Calculated properties

| Crystal | Space group | Method | m*_DOS (electrons) [m₀] | Effective DOS Nc (T = 300 K) [cm⁻³] | Energy distance from the lowest conduction band to the next [eV] | Effective hole mass [m₀] | mdh* [m₀] | VB effective density of states at 300 K [cm⁻³] |
|---|---|---|---|---|---|---|---|---|
| Sr2ZnSnSe5 | Cmc21, orthorhombic | r²SCAN+rVV10 | 0.17 | 1.7e+18 | 0.62 | 0.49 | 0.68 | 1.4e+19 |